Calculated properties

PaAs$_2$ (P4/nmm, no. 129) | r²SCAN | states at the Fermi level per eV per atom of its element (Pa 6d) 0.25 | states at the Fermi level per eV per atom of its element (Pa 5f) 1.24 | states at the Fermi level per eV per atom of its element (As 4s) 0.010 | states at the Fermi level per eV per atom of its element (As 4p) 0.14